Computed values

compound  system  functional  remark  result
adsorbed F atom on the Si-terminated (10-12) surface of NbSi2 carrying 13.7 preadsorbed Si per nm²  1.53 nm² surface supercell  rev-vdW-DF2  this method missed its lab check on clean surfaces; the surface itself rearranges; the layer has a lower arrangement that the search missed  E_ads (negative if bound) -5.47 eV; change in adsorption energy relative to the clean surface (positive = weaker binding) -0.32 eV
AlCl2F(ads) on NiAl(100) with Al termination  -  RPBE//rev-vdW-DF2  the same calculation in rev-vdW-DF2 missed its lab check  E_ads (negative if bound) -1.98 eV; formation energy ΔEf with respect to solid aluminum and gaseous HCl, HF and H2 -5.09 eV
SiH3Cl adsorbed on the silicon-terminated (112) face of tetragonal MoSi2 already covered with 16.9 fluorine atoms per square nanometer  1.24 nm² surface supercell  optB88-vdW//rev-vdW-DF2  the same calculation in rev-vdW-DF2 missed its lab check on clean surfaces; the surface itself rearranges; the layer has a lower arrangement that the search missed; may include a further rebuilding of the surface  E_ads (negative if bound) -0.44 eV; change in adsorption energy relative to the clean surface (positive = weaker binding) -0.04 eV
cyclo[C(CHCH3)CHCHCHCH] on NiSi(010) with mixed Ni–Si termination (cell axes ordered b < a < c)  -  RPBE//rev-vdW-DF2  the same calculation in rev-vdW-DF2 missed its lab check  E_ads (negative if bound) -1.50 eV; formation energy (reference species: CH4(g), H2(g)) 7.54 eV